GaF$_2$ + Cl⁻ channel of DEA to gaseous GaF$_2$Cl | PBE0-D3(BJ)//ωB97X-D3(BJ) (remark: not checked against measurements) | thermochemical threshold energy at 0 K: 0.53 eV
gas-phase dissociative electron attachment e⁻ + PtMe2(cod) → PtMe(cod) + CH3⁻, cod: 1,5-cyclooctadiene | B2GP-PLYP-D3(BJ)//ωB97X-D3(BJ) (remark: not checked against measurements) | thermochemical threshold energy at 0 K: 3.12 eV